Computed values

Task: estimate the PBEsol on HSE06 geometries result for a N dopant on a C site paired with a Si vacancy defect in 4H-silicon carbide (4H polytype, charge -2, spin 1/2, on the hexagonal site of C and the quasi-cubic site of Si, about C1 symmetry, nucleus: Si with 4 C at 1.83 to 1.90 Å, 1.83 Å from the atom with the most spin, the lower in isotropic coupling's size of 2 such).
Answer: net spin on the atom (in its Voronoi cell) 0.012 electrons

Task: estimate the PBEsol on HSE06 geometries result for P on Si's site next to interstitial H in β-Si3N4 (P63/m) (charge +1, spin 1/2, about C1 symmetry, nucleus: P with 4 N at 1.65 to 1.66 Å, part of the defect, 3.11 Å from the atom with the most spin) (remark: this charge is never the stable one).
Answer: net spin on the atom (in its Voronoi cell) 0.003 electrons

Q: What does DD-PBE0 on HSE06 geometries give for Fe in an interstitial position in m-hafnium oxide (charge +2, spin 2, about Ci symmetry, nucleus: Hf with 7 O at 2.04 to 2.24 Å and 1 Fe at 2.54 Å, 2.54 Å from the atom with the most spin, mean of 2 alike)?
A: The net spin on the atom (in its Voronoi cell) is -0.022 electrons.

Task: estimate the PBEsol on HSE06 geometries result for Nb in an interstitial position in diamond cubic silicon (charge +1, spin 1, about C3v symmetry, nucleus: Nb with 10 Si at 2.44 to 2.81 Å, part of the defect and with the most spin) (remark: sensitive to the k-mesh).
Answer: net spin on the atom (in its Voronoi cell) 0.396 electrons